Computed values

TASK gives P on Si's site near the interface of nitrided SiO2 on the polar faces of 4H-SiC (3.3 Å into 4H-SiC from interface 1, Si face (0001) of 4H-SiC against nitrided SiO2) (remark: one site in one model; the same calculation in HSE06 missed its lab check) an Et − Ev (+1/-1), 4H-SiC of 2.75 eV.